Simulation summary

transition-state theory on RPBE//r2SCAN+rVV10 gives the etch step H2O2(g) → H2O (near the surface, with no covalent bond to it) + O (on the site's own Si and its neighbour Si), with the surface's Si-Si (the named bond) parted (the first reaction of H2O2 near the Si-Si dimer bond of (*Ge)(*Si)(*SiH)SiH; Ge in place of one of the site's Si neighbours) on H-terminated Si(100)-(2×1), one H per dimer atom (1.18 nm² cell) (remark: r2SCAN+rVV10 missed its lab check on barriers; another bond may react more easily) a log10(rate/s⁻¹) per free site, from the gas at 1 Torr and 25 °C of -11.7, a log10(rate/s⁻¹) per free site, from the gas at 1 Torr and 250 °C of -5.6 and a log10(rate/s⁻¹) per free site, from the gas at 1 Torr and 600 °C of -2.1. transition-state theory on r2SCAN+rVV10 gives the etch step (*O)2SiF(OH) + HF(g) → (*O)SiF2(OH) + *OH (HF breaking the Si-O back bond) on amorphous SiO2 surface with 4.1 OH nm⁻² (at a site where one Si atom starts bonded to F at 1.59, O at 1.59, O at 1.61, O at 1.63 Å, 1.45 nm² cell) (remark: this method missed its lab check on barriers; a higher saddle may lie on the way; one patch of a glass that a learned potential made; one site of one small amorphous model; the reference surface relaxed to a lower form; the surface is metastable, as it has a lower form) a log10(rate/s⁻¹) per free site, from the gas at 1 Torr and 250 °C of -0.7, a log10(rate/s⁻¹) per free site, from the gas at 1 Torr and 600 °C of 0.6, a log10 of the rate coefficient in s⁻¹ for crossing the activation barrier from the adsorbed state, 25 °C of -5.6, a log10 of the rate coefficient in s⁻¹ for crossing the activation barrier from the adsorbed state, 250 °C of 2.0 and a log10 of the rate coefficient in s⁻¹ for crossing the activation barrier from the adsorbed state, 600 °C of 6.1. transition-state theory on r2SCAN+rVV10 gives the reaction SnCl2(g) + H* → SnHCl2* (insertion in a surface bond) at a surface Ge atom next to Si on H-terminated Si(001)-(2×1) (2.36 nm² cell) (remark: not checked against measurements) a log10(r/s⁻¹) per free site from the gas at 1 Torr and 400 °C of -4.6, a log10(r/s⁻¹) per free site from the gas at 1 Torr and 600 °C of -3.1, a log10(r/s⁻¹) per free site from the gas at 1 Torr and 800 °C of -2.1, a log10(r/s⁻¹) per free site from the gas at 1 Torr and 1000 °C of -1.4, a log10(k_f/s⁻¹) at 400 °C starting from the adsorbed pre-reaction complex of 2.2 and a log10(k_f/s⁻¹) at 600 °C starting from the adsorbed pre-reaction complex of 4.6. transition-state theory on r2SCAN+rVV10 gives the etch step (*Ge)2(*GeBr)GeBr + HBr(g) → (*Ge)2GeBr2 + *GeHBr (HBr breaking the Ge-Ge dimer bond) on Ge(100)-(2×1), with one Br on each dimer atom (1.28 nm² cell) (remark: this method missed its lab check on barriers) a log10(r/s⁻¹) for barrier crossing per vacant site from the gas at 1 Torr and 25 °C of -23.6, a log10(r/s⁻¹) for barrier crossing per vacant site from the gas at 1 Torr and 250 °C of -12.3, a log10(r/s⁻¹) for barrier crossing per vacant site from the gas at 1 Torr and 600 °C of -6.0, a log₁₀[k(25 °C)/s⁻¹] for reaction from the adsorbed complex of -18.0 and a log₁₀[k(250 °C)/s⁻¹] for reaction from the adsorbed complex of -5.5.